Σ53 (6-41)[11-2] symmetric tilt grain boundary in diamond-cubic Si | HSE (remark: not checked against measurements; may depend on the cell's size) | grain boundary energy: 0.546 J/m^2
La,Al-codoped m-HfO2 (P21/c), 3.12% La and 3.12% Al per cation site, compensating V_O on 1.56% of O sites, fully relaxed, single Hf30LaAlO63 SQS | r²SCAN+rVV10 (remark: not checked against measurements) | energy difference from the polar Pca2_1 phase, E − E(Pca2_1): -25.3 meV per formula unit
amorphous InGaZnO4, O atom (neighbours Ga at 1.87 Å (which has 4 O), Ga at 1.92 Å (4 O), In at 2.11 Å (5 O); 2.56 Å from the defect) at an O vacancy (charge +2; the missing O was bonded to 2 In and 2 Ga; nearest metals Ga at 2.2 Å, In at 2.3 Å, Ga at 2.3 Å, In at 2.7 Å and Zn at 3.0 Å), 1 eV broadening, energy scale calibrated to ZnO's measured peak | r²SCAN with half a core hole (remark: not checked against measurements; a learned potential made the glass; includes a lasting rearrangement of the glass) | absolute height of the 1st of 4 peaks in the oxygen K-edge absorption spectrum: 0.90 Mb | O K-edge absorption cross section at the 2nd of 4 peaks: 0.86 Mb | photoabsorption cross-section σ at the 3rd of 4 O K-edge peaks: 1.00 Mb | O K-edge absorption cross section at the 4th of 4 peaks: 0.73 Mb
gaseous trimethoxy(phenyl)silane (SiPh(OMe)3), C atom (bonded to 2 C and Si), isolated molecule | r²SCAN ΔSCF on r²SCAN+rVV10 geometries | vacuum-referenced C 1s core-level binding energy calibrated against one experimental peak: 289.61 eV | shift in C 1s core ionisation energy relative to carbon attached to 4 H in CH4 gas: -1.24 eV | C 1s XPS shift due to initial-state effects, relative to C with 4 bonded H neighbors in CH4 vapor: 0.44 eV | electronic relaxation part of the carbon 1s XPS shift, referenced to C attached to 4 H in CH4 vapour: -1.68 eV